| Crystal | Space group | Case | Theory | Remark | Result | experimental value |
|---|---|---|---|---|---|---|
| Cs2GeCl5Br | I4mm | +3% uniaxial strain along [001], other dimensions held | r2SCAN | - | computed lowest direct band-gap energy E_dir 2.282 eV | - |
| tetragonal UGeS | P4/nmm | - | PBEsol | - | cell length a 3.760 angstrom; cell length c 7.949 angstrom; theoretical density 10.13 g cm⁻³; average nearest-neighbor distance ⟨d_NN⟩ 2.679 angstrom | a = 3.82 Å (tetragonal), density = 9.43 g/cm³ (tetragonal, X-ray density) |
| Mg3CoO4 | Cmmm | - | PBEsol | - | cell volume per atom 9.3 Å³/atom | - |
| NbMoC2 | P-62m | - | OFR2 | doubtful: it includes the strain energy of another functional's geometry | formation energy from the elements -0.27 eV/atom | - |
| CdHg4STe4 | Imm2 | - | PET-OMAD-S (machine-learned potential) | - | cell volume per atom 32.5 Å³/atom | - |
| VPt2S6 | R-3 | spins ferromagnetic | HSE06 | doubtful: the run may have ended in a false, metastable or unconverged electronic or spin state | largest atomic spin magnetic moment 1.659 Bohr magnetons | - |
| trigonal CaMgCo₂Si₂ | P3̄m1 | at 6 gigapascals | SCAN+rVV10 | - | net spin moment 0.17 μ_B/atom | - |
| L12 Fe₃Ga | - | uniaxial strain ε = -0.75% along [111] | WC | - | net spin moment 1.74 μ_B/atom | - |
| Hf3SnO8 | P-4m2 | - | SCAN | doubtful | directional harmonic mean hole mass ⟨1/m_h*⟩⁻¹ 1.835 m_0 | - |
| tetragonal Ba₂ZnAg₃Sn₄ | P4̄m2 | - | r2SCAN | - | cell volume per atom 26.6 Å³/atom | - |
| Sr2Cr2O5 | Pmmm | on the lattice of Sr2Ti2O5 | HSE06 | - | net spin moment 0.67 μ_B/atom | - |
| cubic GaFe | Pm3̄m | - | PET-OMat-S (machine-learned potential) | - | K_0 165 GPa | - |
| rhombohedral Cs₂O | R3̄m | - | HSE06 | - | computed lowest direct band-gap energy E_dir 2.115 eV | - |
| triclinic C₂₂H₃₂O₄ | P1̄ | - | rVV10 | - | formation energy from the elements -0.21 eV/atom | - |
| tetragonal Ti₅Ru₃ | P4/mmm | - | HISS | - | computed band gap 0.00 eV | - |
| monoclinic TaPtS₂Se₂ | Cm | - | rev-vdW-DF2 | - | D(E) averaged from about 0.2 eV below to about 0.2 eV above E_F 0.567 states/eV per atom | - |
| Te | P3121 | +1.2% uniaxial strain along [0001] | PBEsol | doubtful: it relaxed to a cell whose proportions differ from the given one's by over 8% | computed band gap 0.00 eV | unstrained Te (P3121): band gap = 0.33 eV (0 K) |
| triclinic C₇H₅Br₂NO₂ | P1̄ | - | r2SCAN+D3(BJ) | - | computed lowest direct band-gap energy E_dir 2.959 eV | - |
| trigonal VSe₂ | P3̄m1 | AFM stacking of FM (0001) layers | vdW-DF-C09 | - | computed band gap 0.00 eV | - |
| hexagonal Au₂Mg | P6₃/mmc | at the lattice parameters of Au₂Al | r2SCAN | - | average nearest-neighbor distance ⟨d_NN⟩ 2.676 angstrom; average nearest-neighbor distance at the 11-coordinate Mg site 2.838 angstrom | - |
| tetragonal TiMnSe₈ | P422 | - | r2SCAN | - | cell volume per atom 21.5 Å³/atom | - |
| orthorhombic Ti₂Ni₃ | Cmcm | uniaxial strain ε = +1% along [100] | r2SCAN | - | D(E) averaged from about 0.2 eV below to about 0.2 eV above E_F 0.669 states/eV per atom; strain energy per atom 0.734 meV per atom; tension-positive uniaxial stress 2.124 GPa | - |
| monoclinic AsSb₃S₃Te₃ | Pm | - | r2SCAN+D3(BJ) | - | formation energy from the elements -0.14 eV/atom | - |
| trigonal ordered Cd₀.₈₇₅Hg₀.₁₂₅Se₀.₈₇₅Te₀.₁₂₅ | P3m1 | - | PBEsol | - | cell volume per atom 29.1 Å³/atom | - |
| PtTaNbTe6 | Cm | +3% biaxial strain in the (001) plane | r2SCAN | - | D(E) averaged from about 0.2 eV below to about 0.2 eV above E_F 0.243 states/eV per atom | - |
| orthorhombic Ti₂In₃ | Fdd2 | - | LDA | doubtful: it includes the strain energy of another functional's geometry | formation energy from the elements -0.12 eV/atom | - |
| orthorhombic Cu₂HgSnSe₂S₂ | Fmm2 | under biaxial strain of -1.6% in the (001) plane | SevenNet-0 (machine-learned potential) | - | cell volume per atom 23.4 Å³/atom | - |
| tetragonal LaRuGe₃ | I4mm | at the lattice parameters of LaFeGe₃ | LDA | - | computed band gap 0.00 eV | - |
| rhombohedral BaPb₃ | R3̄m | under biaxial strain of -1.6% in the (0001) plane | r2SCAN | - | cell volume per atom 33.4 Å³/atom | - |
| Ag12CuIn3 | P4/mmm | - | r2SCAN | - | cell length a 4.151 angstrom; cell length c 16.48 angstrom; theoretical density 9.953 g cm⁻³; average nearest-neighbor distance ⟨d_NN⟩ 2.886 angstrom | - |
| tetragonal LuMn₂Sn₂ | I4/mmm | - | SCAN+rVV10 | not the ground state; doubtful: it includes the strain energy of another functional's geometry | formation energy from the elements -0.22 eV/atom | - |
| rhombohedral ordered Ba₀.₅Sr₀.₅ZrO₃ | R3m | at 15 gigapascals | rigid-ion Morse (force field) | - | cell volume per atom 13.6 Å³/atom | - |